Compound & System & Functional & Remark & Result \\
\hline
the aqueous oxidation of the Si-Ge bond of Si(GeH3)(OH)2-GeH3 (a cluster model of SiGe) by H2O2 & no further explicit waters, etchant at 1 mol/L, one-step oxidation & ωB97M-V/SMD//B3LYP-D4 & this method missed its lab check; the change with temperature is unreliable; ωB97M-V's barriers for Ge and SiGe are far above those from measured etch rates & largest free energy barrier at 80 °C measured from the reactants or any preceding minimum 140.8 kJ mol⁻¹; log10 of the pseudo-first-order Eyring rate constant per bond in s⁻¹ at 80 °C and 1 mol/L etchant -8.0 \\
HF$_2$⁻-mediated Si–O bond scission in aqueous Si(CH$_2$CH$_2$CF$_3$)(CH$_3$)$_2$-OSiH$_3$ (a molecular model of a silylated oxide or low-dielectric-constant film) & microsolvated by 3 extra waters, 1 mol/L etchant, associative route & ωB97M-V/SMD//B3LYP-D4 & this method missed its lab check; the change with temperature is unreliable & largest free energy barrier at 80 °C measured from the reactants or any preceding minimum 95.3 kJ mol⁻¹; log10 of the pseudo-first-order Eyring rate constant per bond in s⁻¹ at 80 °C and 1 mol/L etchant -1.2 \\
H$_2$PO$_4$⁻-promoted hydrolytic scission of the Si–N bond of the Si3N4 model cluster Si(NH$_2$)$_3$-N(SiH$_3$)$_2$ in water & microsolvated by 3 extra waters, 1 mol/L etchant, associative route & ωB97M-V/SMD//B3LYP-D4 & this method missed its lab check; the change with temperature is unreliable; another of the molecules may react from a side branch more easily; a lower path may exist; ωB97M-V's Si-N barriers are far below those from measured etch rates & largest free energy barrier at 80 °C measured from the reactants or any preceding minimum 61.2 kJ mol⁻¹; log10 of the pseudo-first-order Eyring rate constant per bond in s⁻¹ at 80 °C and 1 mol/L etchant 3.8; largest free energy barrier at 160 °C measured from the reactants or any preceding minimum 76.7 kJ mol⁻¹; log10 of the pseudo-first-order Eyring rate constant per bond in s⁻¹ at 160 °C and 1 mol/L etchant 3.7 \\
oxidative attack of aqueous H$_2$O$_2$, together with HCl, on the Si–Ge bond of the SiGe model cluster SiH(OH)$_2$-GeH$_3$ & nonconcerted oxidation, 3 additional explicit H₂O, 1 M preformed etchant complex & ωB97M-V/SMD//B3LYP-D4 & this method missed its lab check; the change with temperature is unreliable; ωB97M-V's barriers for Ge and SiGe are far above those from measured etch rates & largest free energy barrier at 80 °C measured from the reactants or any preceding minimum 97.2 kJ mol⁻¹; lg(k/s⁻¹) per bond from Eyring theory at 80 °C and c(preassociated etchant) = 1 mol/L -1.5 \\
reaction of H$_3$O⁺(aq) with the low-k SiOCH model cluster Si(CH$_3$)(OH)$_2$-CH$_3$ that hydrolyzes the Si–C bond & 1 M etchant, +3 explicit H2O, dissociative route & ωB97M-V/SMD//B3LYP-D4 & this method missed its lab check; the change with temperature is unreliable; probably too high, as the hydronium must stay beside the bond & largest free energy barrier at 80 °C measured from the reactants or any preceding minimum 172.8 kJ mol⁻¹; log10 of the pseudo-first-order Eyring rate constant per bond in s⁻¹ at 80 °C and 1 mol/L etchant -12.7; largest free energy barrier at 160 °C measured from the reactants or any preceding minimum 188.6 kJ mol⁻¹; log10 of the pseudo-first-order Eyring rate constant per bond in s⁻¹ at 160 °C and 1 mol/L etchant -9.8 \\
SiH(OH)-Si bond along an edge of a ten-atom silicon cage with H caps, as on Si(100), under aqueous H$_2$O$_2$/HF oxidation & nonconcerted oxidation, 3 additional explicit H₂O, 1 M preformed etchant complex & ωB97M-V/SMD//B3LYP-D4 & this method missed its lab check; the change with temperature is unreliable & largest free energy barrier at 80 °C measured from the reactants or any preceding minimum 83.4 kJ mol⁻¹; lg(k/s⁻¹) per bond from Eyring theory at 80 °C and c(preassociated etchant) = 1 mol/L 0.5 \\
Ti-N bond rupture in aqueous solution for the cluster Ti(OH)$_3$-NH$_2$ (model of the oxidized Ti nitride surface) attacked by HO$_2$⁻ with its O-O bond left intact & 1 M etchant, 3 more waters treated explicitly, bond from the metal to the incoming group forms first & ωB97M-V/SMD//B3LYP-D4 & this method missed its lab check; the change with temperature is unreliable; the metal has fewer neighbors than in many solids, so may react far more easily than its film; the metal may hold too few waters; ωB97M-V's barriers on metals are below measured ones & largest free energy barrier at 80 °C measured from the reactants or any preceding minimum 23.7 kJ mol⁻¹; log10 of the pseudo-first-order Eyring rate constant per bond in s⁻¹ at 80 °C and 1 mol/L etchant 9.4 \\
aqueous reaction of OH⁻ and N(CH$_3$)$_4$⁺ with Si(NHSiH$_3$)F$_2$-NHSiH$_3$ (a model cluster for Si3N4) that breaks the Si–N bond & 3 more waters included explicitly, 1 mol dm⁻³ etchant with its components already associated, proceeds associatively & ωB97M-V/SMD//B3LYP-D4 & this method missed its lab check; the change with temperature is unreliable; ωB97M-V's Si-N barriers are far below those from measured etch rates & largest free energy barrier at 80 °C measured from the reactants or any preceding minimum 52.5 kJ mol⁻¹; lg(k/s⁻¹) per bond from Eyring theory at 80 °C and c(preassociated etchant) = 1 mol/L 5.1 \\